sodium tetrafluoroaurate [I4/mcm] (ε_biax = +2% in the (110) plane) was studied in PBE+D3(BJ) (remark: doubtful), where its mean electron mass equals 2.80 electron masses.

Within PBEsol, PZT 50/50 [P4/mmm] (P = 5 GPa) (remark: doubtful) is found to have a mean electron mass of 0.26 electron masses.

Within LDA, CaLa2TiO6 [P21/c] (+0.75% [010] uniaxial strain) is found to have a mean electron mass of 1.51 electron masses.

ordered Ga0.625Al0.375N [Cm] (ε_biax = +2.4% in the (001) plane) was studied in LDA, where its mean electron mass equals 0.21 electron masses.

ordered ZnS0.75Se0.25 [Pm] (+0.75% [001] uniaxial strain) was studied in r2SCAN, where its mean electron mass equals 0.18 electron masses.

Within r2SCAN+rVV10, WMo3SeTe7 [P3m1] (+1.5% biaxial strain in the (0001) plane, other dimensions held) is found to have a mean electron mass of 0.46 electron masses.

arsenopyrite iron arsenic sulfide ([100]–[010] shear strain: +4.5%) was studied in rSCAN, where its mean electron mass equals 2.92 electron masses.

GeSiN2O [Cc] was studied in BLYP, where its mean electron mass equals 0.51 electron masses.

Within PBE+D3(BJ), BAlN2 [P-4m2] (ε_biax = -1% in the (001) plane) is found to have a mean electron mass of 0.42 electron masses.

RbSrLaWO6 [F-43m] was studied in revPBE, where its mean electron mass equals 0.72 electron masses.

Be2Cd4SeTe5 [Pmm2] was studied in GLLB-SC, where its mean electron mass equals 0.16 electron masses.

Within rVV10, a free-standing 2D crystal of In3AlGa2Se6 (biaxial strain ε_∥ = +1.2%) is found to have a mean electron mass of 0.17 electron masses.

wurtzite aluminum nitride (-2.4% [11-20] uniaxial strain) was studied in PBE+D3(BJ), where its mean electron mass equals 0.36 electron masses.

Within r2SCAN, Mg5ZnS6 [Cmmm] (remark: doubtful) is found to have a mean electron mass of 0.43 electron masses.

RuFeS4 [P2/m] was studied in LDA (remark: doubtful), where its mean electron mass equals 0.60 electron masses.

Within PBE, In2Al2AsSb3 [Pmm2] (ε_biax = +0.8% in the (100) plane) (remark: doubtful: the gap is so narrow that the bands may be inverted) is found to have a mean electron mass of 0.03 electron masses.